First-principles data

| Crystal | System | Theory | Nearest Al–C distance between neighboring molecules [Å] |
|---|---|---|---|
| solid Al2(C7H8NO)2(Me)4 (C7H8NO has SMILES CC([O-])c1ccccn1) | molecular solid, P2/c, 2 f.u. per primitive cell, assumed isostructural with the gallium analogue | rev-vdW-DF2 | 4.23 |